{"formula": "Ca3Mg2Li2P4", "sg": "P-3m1", "xc": "PBE0", "photon energy at which the absorption coefficient reaches 10 μm⁻¹ [eV]": 3.651, "reflectance (589 nm) [%]": 21.18, "n(589 nm)": 2.705, "k (589 nm)": 0.000, "n(193 nm)": 2.332, "k (193 nm)": 1.955}
{"formula": "Zn5OTe4", "sg": "#82", "xc": "r2SCAN meta-GGA", "photon energy at which the absorption coefficient reaches 10 μm⁻¹ [eV]": 2.203, "reflectance (589 nm) [%]": 29.93, "n(589 nm)": 3.379, "k (589 nm)": 0.339, "n(193 nm)": 1.815, "k (193 nm)": 2.150}
{"formula": "KNbO3", "sg": "#221", "case": "under uniaxial strain of +3% in the [001] direction, other dimensions fixed", "xc": "AK13", "photon energy at which the absorption coefficient reaches 10 μm⁻¹ [eV]": 2.636, "reflectance (589 nm) [%]": 21.17, "n(589 nm)": 2.704, "k (589 nm)": 0.000, "n(193 nm)": 1.638, "k (193 nm)": 0.725, "experiment": "unstrained KNbO3 (Amm2): refractive index 2.3"}
{"formula": "orthorhombic BaCu2Se2", "case": "+3% equibiaxial strain in (001), other strain components zero", "xc": "GW (G0W0 from r²SCAN)", "photon energy at which the absorption coefficient reaches 10 μm⁻¹ [eV]": 2.175, "reflectance (589 nm) [%]": 29.47, "n(589 nm)": 3.318, "k (589 nm)": 0.415, "n(193 nm)": 2.220, "k (193 nm)": 1.980}
{"formula": "CaMg3Ge8O20", "sg": "#6", "xc": "r2SCAN meta-GGA", "photon energy at which the absorption coefficient reaches 10 μm⁻¹ [eV]": 5.111, "reflectance (589 nm) [%]": 9.713, "n(589 nm)": 1.905, "k (589 nm)": 0.000, "n(193 nm)": 2.101, "k (193 nm)": 0.394}
{"formula": "Mg6TiS8", "sg": "#225", "xc": "HSE06 hybrid DFT", "photon energy at which the absorption coefficient reaches 10 μm⁻¹ [eV]": 2.603, "reflectance (589 nm) [%]": 20.22, "n(589 nm)": 2.634, "k (589 nm)": 0.000, "n(193 nm)": 2.896, "k (193 nm)": 0.771}
{"formula": "Lu2S3", "sg": "Pnma", "case": "on the lattice of Sb2S3", "xc": "HSE06+D3(BJ)", "photon energy at which the absorption coefficient reaches 10 μm⁻¹ [eV]": 3.364, "reflectance (589 nm) [%]": 22.64, "n(589 nm)": 2.815, "n(193 nm)": 2.368, "k (193 nm)": 2.225}
{"formula": "Pb2YNbO6", "sg": "C2/m", "case": "on the lattice of Pb2LaNbO6", "xc": "HSE06 hybrid DFT", "photon energy at which the absorption coefficient reaches 10 μm⁻¹ [eV]": 4.621, "reflectance (589 nm) [%]": 15.15, "n(589 nm)": 2.275, "k (589 nm)": 0.000, "n(193 nm)": 2.320, "k (193 nm)": 1.478}